Calculations on Zn5MnPt6 (space group Immm) with DFT (r2SCAN) (remark: not the ground state) yield a ΔEf of -0.65 eV/atom.
With hybrid DFT (HSE06), we obtain for Rh4NiPt5 (space group P3m1) (remark: doubtful: it includes the strain energy of another functional's geometry) a ΔEf of -0.10 eV/atom.
Calculations on Cu5NiAl6 (space group Cmmm) with PET-OMat-S (machine-learned potential) yield a ΔEf of -0.26 eV/atom.
Calculations on Fe3Au2 (space group P4/mmm) with DFT (PBEsol) yield a ΔEf of 0.17 eV/atom.
With WC, we obtain for ordered HgS0.25Se0.25Te0.5 (space group P1) (remark: doubtful: it includes the strain energy of another functional's geometry) a ΔEf of -0.21 eV/atom.
With DFT (PBEsol), we obtain for Ti3MoAl2 (space group P-3m1) a ΔEf of -0.38 eV/atom.
With DFT (r2SCAN), we obtain for MgCd2Te3 (space group C222) (C222 order with 13% unlike pairs) a ΔEf of -0.63 eV/atom.
With RPA@PBEsol, we obtain for WTaCo3Ir (space group R3m) (remark: doubtful: it includes the strain energy of another functional's geometry) a ΔEf of -0.08 eV/atom.
Calculations on CrNi8 (space group I4/mmm) with GAM yield a ΔEf of 0.04 eV/atom.
With DFT-LDA, we obtain for In5GaP4Sb2 (space group Pmm2) a ΔEf of -0.14 eV/atom.
Calculations on Nb4CdC2As (space group P-6m2) with PET-OMAD-S (machine-learned potential) yield a ΔEf of -0.55 eV/atom.
With hybrid DFT (HSE06), we obtain for ordered Ta0.5Nb0.5Sn2 (space group I422) a ΔEf of -0.08 eV/atom.
With PET-OMat-S (machine-learned potential), we obtain for Sc3Ni (space group Cmcm) a ΔEf of -0.25 eV/atom.
With rev-vdW-DF2, we obtain for AgAuS2 (space group C2/m) a ΔEf of -0.13 eV/atom.
With DFT (PBEsol), we obtain for Hf3SnO2 (space group C2/m) a ΔEf of -1.59 eV/atom.
With DFT (r2SCAN), we obtain for Ba3TiAl2O9 (space group P-3m1) a ΔEf of -3.01 eV/atom.